Simulation summary

Cd3S2Se (Imm2) by vdW-DF3-opt1 → volume 25.9 Å³ per atom